DFT results

ZrO2 (monoclinic, P21/c), clamped to the polar phase's (101) plane at +3% biaxial strain, in its own lowest orientation by r²SCAN (remark: not checked against measurements) → energy relative to the polar Pca21 film -56.1 meV per formula unit